Q: What does PBE+D3(BJ) give for WMo₂VSO₇ (Cm)?
A: The ΔH_mix relative to WMo₂VS₈ (Cm) and WMo₂VO₈ (Cm) is 34.80 meV per atom.